Computed values

- BN, recoiling N atom, hexagonal BN structure, bonded to 3 B, 192-atom cell at 0 K, at r2SCAN+rVV10's lattice, kicked about 3° off [10-10], 57° from pointing at a bonded neighbour, on a line that passes 0.1 Å from the B atom 2.9 Å ahead, one trajectory after a recoil of 32.6 eV: r2SCAN molecular dynamics PKA displacement at t = 2.66 fs 0.55 Å, PKA displacement at t = 3.75 fs 0.75 Å, PKA displacement at t = 5.5 fs 1.05 Å, PKA displacement at t = 8.15 fs 1.41 Å, PKA displacement at t = 11.54 fs 1.72 Å, PKA displacement at t = 18.65 fs 1.99 Å
- GaSb (space group F4̄3m, no. 216), recoiling Sb atom, E_PKA = 11.9 eV, single run, coordination 4 Ga, 144-atom box, 0 K, recoil angle ≈3° to [111] and 68° to a PKA-to-neighbor bond vector, impact parameter b = 2.3 Å for Ga 4.5 Å ahead: r2SCAN molecular dynamics PKA displacement at t = 78.29 fs 2.78 Å, PKA displacement at t = 115.92 fs 3.41 Å, PKA displacement at t = 175.92 fs 4.09 Å, PKA displacement at t = 258.42 fs 4.65 Å, PKA displacement at t = 385.92 fs 5.54 Å, PKA displacement at t = 573.42 fs 5.55 Å